Computed values

Bi14Mo5O36 in C2, holes by HSE06 hybrid DFT (remark: The holes are so heavy that they may hop rather than move in bands, which the calculation assumes) → Seebeck coefficient (1e+18 cm⁻³ doping, 300 K) 753 uV/K, Seebeck coefficient (1e+19 cm⁻³ doping, 300 K) 555 uV/K, Seebeck coefficient (1e+20 cm⁻³ doping, 300 K) 356 uV/K, Seebeck coefficient (1e+21 cm⁻³ doping, 300 K) 156 uV/K
CaPt3O6 in Cmmm, electrons by HSE06+SOC → Seebeck coefficient (1e+18 cm⁻³ doping, 300 K) -618 uV/K, Seebeck coefficient (1e+19 cm⁻³ doping, 300 K) -421 uV/K, Seebeck coefficient (1e+20 cm⁻³ doping, 300 K) -232 uV/K, Seebeck coefficient (1e+21 cm⁻³ doping, 300 K) -91 uV/K
AgMgInF6 in P42nm, positive charge carriers (holes) by HSE06+SOC → Seebeck coefficient (1e+18 cm⁻³ doping, 300 K) 813 uV/K, Seebeck coefficient (1e+19 cm⁻³ doping, 300 K) 614 uV/K, Seebeck coefficient (1e+20 cm⁻³ doping, 300 K) 415 uV/K, Seebeck coefficient (1e+21 cm⁻³ doping, 300 K) 212 uV/K
Li2GeO3 (lithium metagermanate) in Cmc21, conduction electrons by HSE06+SOC → Seebeck coefficient (1e+18 cm⁻³ doping, 300 K) -411 uV/K, Seebeck coefficient (1e+19 cm⁻³ doping, 300 K) -220 uV/K, Seebeck coefficient (1e+20 cm⁻³ doping, 300 K) -72 uV/K
CsCu2Cl3 in Cmcm, electrons by r2SCAN+SOC → Seebeck coefficient (1e+18 cm⁻³ doping, 300 K) -380 uV/K, Seebeck coefficient (1e+19 cm⁻³ doping, 300 K) -192 uV/K, Seebeck coefficient (1e+20 cm⁻³ doping, 300 K) -58 uV/K
3R-molybdenum diselenide, conduction electrons by HSE06+SOC → Seebeck coefficient (1e+18 cm⁻³ doping, 300 K) -574 uV/K, Seebeck coefficient (1e+19 cm⁻³ doping, 300 K) -379 uV/K, Seebeck coefficient (1e+20 cm⁻³ doping, 300 K) -208 uV/K, Seebeck coefficient (1e+21 cm⁻³ doping, 300 K) -84 uV/K
KMgH9C2O10 in P-1, conduction electrons by r2SCAN+SOC → Seebeck coefficient (1e+18 cm⁻³ doping, 300 K) -425 uV/K, Seebeck coefficient (1e+19 cm⁻³ doping, 300 K) -233 uV/K, Seebeck coefficient (1e+20 cm⁻³ doping, 300 K) -79 uV/K
AuAlTe2 in Pccm, positive charge carriers (holes) by HSE06+SOC → Seebeck coefficient (1e+18 cm⁻³ doping, 300 K) 409 uV/K, Seebeck coefficient (1e+19 cm⁻³ doping, 300 K) 218 uV/K, Seebeck coefficient (1e+20 cm⁻³ doping, 300 K) 75 uV/K, Seebeck coefficient (1e+21 cm⁻³ doping, 300 K) 39 uV/K
Pb2ZrTiO6 (PZT 50/50) in P4mm, conduction electrons by r2SCAN+SOC → Seebeck coefficient (1e+18 cm⁻³ doping, 300 K) -397 uV/K, Seebeck coefficient (1e+19 cm⁻³ doping, 300 K) -214 uV/K, Seebeck coefficient (1e+20 cm⁻³ doping, 300 K) -137 uV/K, Seebeck coefficient (1e+21 cm⁻³ doping, 300 K) -60 uV/K
Na2ZnSiO4 (sodium zinc orthosilicate) in Pc, conduction electrons by r2SCAN+SOC → Seebeck coefficient (1e+18 cm⁻³ doping, 300 K) -386 uV/K, Seebeck coefficient (1e+19 cm⁻³ doping, 300 K) -197 uV/K, Seebeck coefficient (1e+20 cm⁻³ doping, 300 K) -61 uV/K
KMgBO3 in P213, conduction electrons by HSE06+SOC → Seebeck coefficient (1e+18 cm⁻³ doping, 300 K) -412 uV/K, Seebeck coefficient (1e+19 cm⁻³ doping, 300 K) -221 uV/K, Seebeck coefficient (1e+20 cm⁻³ doping, 300 K) -73 uV/K
Hf7ZrO16 in P-1, conduction electrons by HSE06 hybrid DFT → Seebeck coefficient (1e+18 cm⁻³ doping, 300 K) -573 uV/K, Seebeck coefficient (1e+19 cm⁻³ doping, 300 K) -376 uV/K, Seebeck coefficient (1e+20 cm⁻³ doping, 300 K) -190 uV/K, Seebeck coefficient (1e+21 cm⁻³ doping, 300 K) -50 uV/K
BaCaAg2P2 in P-3m1, conduction electrons by HSE06+SOC → Seebeck coefficient (1e+18 cm⁻³ doping, 300 K) -538 uV/K, Seebeck coefficient (1e+19 cm⁻³ doping, 300 K) -342 uV/K, Seebeck coefficient (1e+20 cm⁻³ doping, 300 K) -162 uV/K, Seebeck coefficient (1e+21 cm⁻³ doping, 300 K) -55 uV/K
KAsF6 (potassium hexafluoroarsenate) in R-3, positive charge carriers (holes) by r2SCAN+SOC (remark: The holes are so heavy that they may hop rather than move in bands, which the calculation assumes) → Seebeck coefficient (1e+18 cm⁻³ doping, 300 K) 781 uV/K, Seebeck coefficient (1e+19 cm⁻³ doping, 300 K) 583 uV/K, Seebeck coefficient (1e+20 cm⁻³ doping, 300 K) 385 uV/K, Seebeck coefficient (1e+21 cm⁻³ doping, 300 K) 195 uV/K
HfMo2O8 (hafnium molybdate) in P-3m1, positive charge carriers (holes) by r2SCAN+SOC → Seebeck coefficient (1e+18 cm⁻³ doping, 300 K) 778 uV/K, Seebeck coefficient (1e+19 cm⁻³ doping, 300 K) 580 uV/K, Seebeck coefficient (1e+20 cm⁻³ doping, 300 K) 382 uV/K, Seebeck coefficient (1e+21 cm⁻³ doping, 300 K) 190 uV/K
NaSCN·2H2O in C2/c, positive charge carriers (holes) by HSE06+SOC → Seebeck coefficient (1e+18 cm⁻³ doping, 300 K) 662 uV/K, Seebeck coefficient (1e+19 cm⁻³ doping, 300 K) 463 uV/K, Seebeck coefficient (1e+20 cm⁻³ doping, 300 K) 264 uV/K, Seebeck coefficient (1e+21 cm⁻³ doping, 300 K) 67 uV/K
2H-copper aluminum oxide, conduction electrons by HSE06+SOC → Seebeck coefficient (1e+18 cm⁻³ doping, 300 K) -466 uV/K, Seebeck coefficient (1e+19 cm⁻³ doping, 300 K) -272 uV/K, Seebeck coefficient (1e+20 cm⁻³ doping, 300 K) -102 uV/K, Seebeck coefficient (1e+21 cm⁻³ doping, 300 K) -61 uV/K
SrCa2Te3 in P-3m1, conduction electrons by HSE06+SOC → Seebeck coefficient (1e+18 cm⁻³ doping, 300 K) -477 uV/K, Seebeck coefficient (1e+19 cm⁻³ doping, 300 K) -282 uV/K, Seebeck coefficient (1e+20 cm⁻³ doping, 300 K) -111 uV/K, Seebeck coefficient (1e+21 cm⁻³ doping, 300 K) -29 uV/K
Pd3Bi2S2 in I213, conduction electrons by r2SCAN+SOC (remark: The undoped crystal's own electrons and holes change the coefficient by 10 μV/K or more up to 10²¹ per cm³ at 300 K, up to 10²¹ at 600 K and up to 10²¹ at 900 K, and the second set's often at heavier doping and lower temperature too. Those values hang on the overlap, and on giving electrons and holes the same relaxation time. r2SCAN can close a real gap) → Seebeck coefficient (1e+18 cm⁻³ doping, 300 K) -2 uV/K, Seebeck coefficient (1e+19 cm⁻³ doping, 300 K) -2 uV/K, Seebeck coefficient (1e+20 cm⁻³ doping, 300 K) -3 uV/K, Seebeck coefficient (1e+21 cm⁻³ doping, 300 K) -5 uV/K
KBPO4F in Cc, conduction electrons by HSE06+SOC → Seebeck coefficient (1e+18 cm⁻³ doping, 300 K) -421 uV/K, Seebeck coefficient (1e+19 cm⁻³ doping, 300 K) -228 uV/K, Seebeck coefficient (1e+20 cm⁻³ doping, 300 K) -71 uV/K
YSbS3 in P21/m, conduction electrons by r2SCAN+SOC (remark: The undoped crystal's own electrons and holes change the coefficient by 10 μV/K or more up to 10¹⁸ per cm³ at 900 K, and the second set's often at heavier doping and lower temperature too. Those values hang on the gap, and on giving electrons and holes the same relaxation time. r2SCAN usually makes a gap too narrow. HSE06 gives these bands a gap of 1.36 eV) → Seebeck coefficient (1e+18 cm⁻³ doping, 300 K) -584 uV/K, Seebeck coefficient (1e+19 cm⁻³ doping, 300 K) -386 uV/K, Seebeck coefficient (1e+20 cm⁻³ doping, 300 K) -192 uV/K, Seebeck coefficient (1e+21 cm⁻³ doping, 300 K) -31 uV/K
Te2SO7 in Pmn21, conduction electrons by r2SCAN+SOC → Seebeck coefficient (1e+18 cm⁻³ doping, 300 K) -657 uV/K, Seebeck coefficient (1e+19 cm⁻³ doping, 300 K) -459 uV/K, Seebeck coefficient (1e+20 cm⁻³ doping, 300 K) -267 uV/K, Seebeck coefficient (1e+21 cm⁻³ doping, 300 K) -103 uV/K
3R-MoS2 in R3m, electrons by HSE06+SOC → Seebeck coefficient (1e+18 cm⁻³ doping, 300 K) -601 uV/K, Seebeck coefficient (1e+19 cm⁻³ doping, 300 K) -403 uV/K, Seebeck coefficient (1e+20 cm⁻³ doping, 300 K) -212 uV/K, Seebeck coefficient (1e+21 cm⁻³ doping, 300 K) -70 uV/K
SrSnP in P4/nmm, positive charge carriers (holes) by HSE06+SOC → Seebeck coefficient (1e+18 cm⁻³ doping, 300 K) -2 uV/K, Seebeck coefficient (1e+19 cm⁻³ doping, 300 K) -2 uV/K, Seebeck coefficient (1e+20 cm⁻³ doping, 300 K) -2 uV/K, Seebeck coefficient (1e+21 cm⁻³ doping, 300 K) -4 uV/K